| compound | space group | system | theory | remark | surface formation energy [J m-2] | measured |
|---|---|---|---|---|---|---|
| TaZn3(221) | Pm-3m, cubic | - | DFT-PBEsol | - | 2.37 | - |
| Tl2HgSiTe4(110) | I-42m, tetragonal | - | DFT-r2SCAN | may be polar | 0.40 | - |
| LuCu6O8(110) | Fm-3m, cubic | - | r²SCAN+U+rVV10 | may be polar | 1.14 | - |
| SC16 gallium arsenide(210) | - | - | r²SCAN+rVV10 | - | 0.83 | GaAs (zinc-blende, F-43m): surface energy 0.86 J/m² ((110) face) |
| half-Heusler ZrCoBi(210) | - | NM calculation | DFT-r2SCAN | - | 1.75 | - |
| TaNbV2Ni2(113) | Amm2, orthorhombic | NM calculation | DFT-r2SCAN | - | 2.84 | - |
| calcium oxide(100) | - | - | r²SCAN+U+rVV10 | - | 0.94 | CaO (Fm-3m): mean surface energy 1.31 J/m² (298 K, surface enthalpy) |
| Mg4InAl3Cr4S16(10-1) | P2/m, monoclinic | - | DFT-r2SCAN | - | 1.01 | - |
| MgZn2P2(0001) | P-3m1, trigonal | - | DFT-r2SCAN | - | 0.56 | - |
| Si2BAs(213) | I-42d, tetragonal | - | DFT-r2SCAN | may be polar | 1.60 | - |
| KGa3Ge(100) | I4mm, tetragonal | - | r²SCAN+rVV10 | - | 0.68 | - |
| B11 TiCu(102) | - | - | DFT-r2SCAN | - | 2.15 | - |
| Co2SbO6 | P-31m | (10-12) surface | r²SCAN+rVV10 | - | 1.70 | - |
| ScSbSe3(01-18) | R3m, rhombohedral | - | r²SCAN+rVV10 | - | 0.49 | - |
| CaPbCl4(100) | C2/m, monoclinic | - | r²SCAN+rVV10 | - | 0.09 | - |
| Ti4Ta2Nb5 | P-1 | (01-1) surface | DFT-r2SCAN | - | 2.24 | - |